First-principles data

Task: estimate the DFT-r2SCAN result for LaIrCuSi2 in I-4m2, No. 119.
Answer: ε′(633 nm) 0.52 and imaginary part of the dielectric constant at a wavelength of 633 nm 12

Task: estimate the DFT-r2SCAN result for Ba3Mg2Zn4 in C2/m, No. 12.
Answer: ε′(633 nm) -6.2 and imaginary part of the dielectric constant at a wavelength of 633 nm 7.9

Task: estimate the DFT-r2SCAN result for HfTa5Nb6 in Immm, No. 71.
Answer: ε′(633 nm) -5.6 and imaginary part of the dielectric constant at a wavelength of 633 nm 9.4

Task: estimate the DFT-r2SCAN result for RuPdAl2 in P4/mmm, No. 123.
Answer: ε′(633 nm) -0.59 and imaginary part of the dielectric constant at a wavelength of 633 nm 17

Q: What does DFT-r2SCAN give for MgAgGa2 in P4/mmm, No. 123?
A: The ε′(633 nm) is -22 and the imaginary part of the dielectric constant at a wavelength of 633 nm is 22.

Task: estimate the DFT-r2SCAN result for SrPdPt2Si2 in P-3m1.
Answer: ε′(633 nm) -2.8 and imaginary part of the dielectric constant at a wavelength of 633 nm 9.5

Task: estimate the DFT-r2SCAN result for La2Rh5InSi2 in P4/mbm, No. 127.
Answer: ε′(633 nm) 3.6 and imaginary part of the dielectric constant at a wavelength of 633 nm 19

Q: What does r²SCAN+rVV10 give for PtRhTe3 in R-3m, No. 166?
A: The ε′(633 nm) is -1.3 and the imaginary part of the dielectric constant at a wavelength of 633 nm is 19.